Simulation summary

Q: What does DFT-PBEsol give for the band of the antisymmetric C-H stretch of CH2 bonded to C and N (mixed with the C-H stretch of CH3 bonded to N; 2 modes per cell) at the reacting site after the step N-Hf(NH2)(NEtMe)2* + NH3 → N-Hf(NH2)2(NEtMe)* + HNEtMe (earlier: Hf(NEtMe)4 binds at N-H and loses NEtMe as HNEtMe, then NH3 replaces the grafted group's NEtMe with NH2, releasing HNEtMe) on β-Si3N4(0001) with 6.0 NH2 and 6.0 NH per nm² (1.5 nm² cell) (remark: not checked against measurements; the product may have lower forms)?
A: The infrared intensity (per cell, field normal to the surface) is 25 km/mol.

Q: What does r2SCAN+rVV10 give for the band of the bend of OH bonded to Si (mixed with the motion of the slab's own bonds; Si-O stretch of OH bonded to Si; 2 modes per cell) at the reacting site before the step O-HfCl3* + H2O2 → O-HfCl2(OOH)* + HCl (earlier: HfCl4 binds at O-H and loses Cl as HCl) on alpha-cristobalite SiO₂ (101) surface carrying 4.9 × 10¹⁴ single silanols/cm² (cell covering 1.6 square nanometres) (remark: not checked against measurements; less sure, as it couples to atoms that were held)?
A: The infrared intensity (per cell, field normal to the surface) is 140 km/mol.

Q: What does r2SCAN+rVV10 give for the band of the rock of CH3 bonded to Si and W (the lower in wavenumber of 2 such; 3 modes per cell) at the reacting site after the step SiMe3(NMe2) → SiMe3* + NMe2* on bare W(110) surface (cell covering 1.1 square nanometres) (remark: not checked against measurements; the product may have lower forms)?
A: The infrared intensity (per cell, field normal to the surface) is 0.2 km/mol.

Q: What does DFT-PBEsol give for the band of the up-and-down vibration of H bonded to three Ru (one mode per cell) at the reacting site after the step H2O → OH* + H* (H2O dissociates at a bond to H) on bare Ru(0001) surface (cell covering 1.0 square nanometres) (remark: not checked against measurements; the product may have lower forms)?
A: The infrared intensity (per cell, field normal to the surface) is 0.1 km/mol.